DFT results

r2SCAN gives CoRu4WMo2 (C2/m) a mass density of 12.46 g/cm3, an average nearest-neighbor distance ⟨dNN⟩ of 2.687 Å, a cell parameter a of 7.552 Å, a unit-cell parameter b of 7.715 Å, a unit-cell edge length c of 5.374 Å and a lattice parameter β (conventional cell) of 134.4 deg.
rVV10 gives C7H8N2O2 (Cc) (remark: doubtful) a conduction-band effective mass of 2.50 m_0.